First-principles data

formula & space group & case & method & remark & result \\
\hline
InGaZnO4 & P2/m & F on O's site next to Li on Zn's site, Ga and Zn ordered in rows, charge +1, spin 1/2, on the O site with 3 In and 1 Zn at a mean 2.12 Å, about Cs symmetry, nucleus: F with 1 Li at 2.08 Å and 3 In at 2.28 to 2.32 Å, part of the defect, 2.83 Å from the atom with the most spin & r²SCAN on HSE06 geometries & in a test radical the isotropic part was over 25% off the all-electron value & a$_{iso}$(¹⁹F) -5.83 MHz; ¹⁹F axial hyperfine parameter (A∥ − a$_{iso}$)/2 8.99 MHz \\
α-quartz silica & P3$_{2}$21 & B$_\text{Si}$–P$_\text{Si}$, charge 0, C1 symmetry, local vibrational mode: the highest of 6 & DFT-r2SCAN & its lab check passed, but had no case like this & vibrational frequency in the harmonic approximation 1338 1/cm; harmonic vibrational frequency with the defect's ¹¹B replaced by ¹⁰B 1373 1/cm; ω$_{harm}$ (¹⁶O→¹⁸O, one O at 1.37 Å from defect B) 1329 1/cm \\